First-principles data

La2PtZnIn in P21/m by r²SCAN => calculated band gap 0.00 eV
RbNa2Ge17 in Fd-3m by r²SCAN => calculated band gap 0.00 eV